DFT results

compound & symmetry & case & functional & cell volume per atom [Å3/atom] \\
\hline
orthorhombic LaTiNO2 & I2_12_12_1, orthorhombic & under biaxial strain of +1% in the (001) plane & r²SCAN & 12.5 \\
monoclinic Ta5S8 & C2/m, monoclinic & external pressure of 6 GPa & r2SCAN+D3(BJ) & 16.8 \\
Zn2HgS2Te & Cm & - & PET-MAD-S 1.6 (machine-learned potential) & 24.3 \\
cubic MgRh2S4 & Fd-3m, cubic & - & vdW-DF2 & 20.1 \\